First-principles data

Q: What does PBEsol give for cubic intermetallic Mg7Au in Fm-3m (remark: doubtful)?
A: The D(E) averaged from about 0.4 eV below to about 0.4 eV above E_F is 0.486 states/eV per atom.

Task: estimate the optPBE-vdW result for neutral interstitial strontium in rhombohedral intermetallic SrIr2Zn in R-3m (supercell of 32 atoms).
Answer: D(E) averaged from about 0.4 eV below to about 0.4 eV above E_F 0.697 states/eV per atom

Q: What does vdW-DF3-opt1 give for tetragonal intermetallic Hf4CuZn3 in P4/mmm?
A: The D(E) averaged from about 0.4 eV below to about 0.4 eV above E_F is 0.745 states/eV per atom.

Task: estimate the TASK result for a neutral silver monovacancy (next to 10 Ag and 2 Pd) in tetragonal intermetallic PdAg8 in I4/mmm (supercell of 27 atoms).
Answer: D(E) averaged from about 0.4 eV below to about 0.4 eV above E_F 0.218 states/eV per atom

Q: What does HSEsol give for triclinic intermetallic Ca2Zn2Bi3 in P-1 (remark: doubtful: the average over energy may be far from the value at the Fermi level itself, and can even change the other way)?
A: The D(E) averaged from about 0.4 eV below to about 0.4 eV above E_F is 0.072 states/eV per atom.

Task: estimate the r²SCAN+rVV10 result for LaNiO3 in Imma.
Answer: D(E) averaged from about 0.4 eV below to about 0.4 eV above E_F 0.112 states/eV per atom, spin polarization near E_F 92.02 % and max. atomic spin moment m_s 1.008 μB

Q: What does PBEsol give for orthorhombic HfW2MoSi7As in Amm2 (pair in the close arrangement)?
A: The D(E) averaged from about 0.4 eV below to about 0.4 eV above E_F is 0.276 states/eV per atom.

Task: estimate the LDA result for bismuth replacing molybdenum in trigonal MoN (molybdenum nitride) in P3m1 (1 out of 18).
Answer: D(E) averaged from about 0.4 eV below to about 0.4 eV above E_F 0.526 states/eV per atom

Task: estimate the SCAN+rVV10 result for trigonal Ta2Pt2Se5Te3 in P3m1.
Answer: D(E) averaged from about 0.4 eV below to about 0.4 eV above E_F 0.377 states/eV per atom

Task: estimate the r²SCAN+SOC result for lead replacing magnesium in tetragonal intermetallic MgPd4Zn3 in P4/mmm (x_Pb = 12.5%).
Answer: D(E) averaged from about 0.4 eV below to about 0.4 eV above E_F 0.242 states/eV per atom

Task: estimate the BLYP result for orthorhombic intermetallic CuPd5AuSn in Amm2.
Answer: D(E) averaged from about 0.4 eV below to about 0.4 eV above E_F 0.473 states/eV per atom

Task: estimate the r²SCAN result for anti-ThCr2Si2-type La2BiO2.
Answer: D(E) averaged from about 0.4 eV below to about 0.4 eV above E_F 0.165 states/eV per atom

Task: estimate the OFR2 result for chromium replacing niobium in tetragonal Ta2NbSb (tantalum niobium antimonide) in P4_2/mmc (1 out of 8).
Answer: D(E) averaged from about 0.4 eV below to about 0.4 eV above E_F 0.505 states/eV per atom

Q: What does r²SCAN give for orthorhombic intermetallic Mg2YAg in Cmcm?
A: The D(E) averaged from about 0.4 eV below to about 0.4 eV above E_F is 0.582 states/eV per atom.

Task: estimate the OFR2 result for a neutral Pt vacancy (next to 3 Ga, 4 Pt and 4 Y) in Y2Pt3PdGa2 in P3m1 (32-atom cell).
Answer: D(E) averaged from about 0.4 eV below to about 0.4 eV above E_F 0.506 states/eV per atom

Q: What does r²SCAN+rVV10 give for arsenic replacing silicon (next to 4 Co and 6 Si) in rhombohedral MoRuCoSi3 (molybdenum ruthenium cobalt silicide) in R3m (1 out of 18)?
A: The D(E) averaged from about 0.4 eV below to about 0.4 eV above E_F is 0.325 states/eV per atom.